PBE run on ordered Hf0.25Ti0.75O2 [Pm], neutral vacant O site (Va_{O}) (site 8 of 8), 24-atom cell, from the pure elements (remark: doubtful: it includes the strain energy of another functional's geometry) finished: formation enthalpy = 5.69 eV
PW91 run on clausthalite (PbSe), neutral vacant Se site (Va_{Se}), 32-atom cell, Se-rich (remark: doubtful) finished: formation enthalpy = 2.25 eV
SevenNet-0 (machine-learned potential) run on CdAs2O6 [P-31m], neutral As vacancy, 27-atom cell, from the pure elements finished: formation enthalpy = 10.88 eV
r2SCAN run on B2AsSb [R3m], neutral B interstitial, 28-atom cell, from the pure elements (remark: doubtful: it includes the strain energy of another functional's geometry) finished: formation enthalpy = 3.53 eV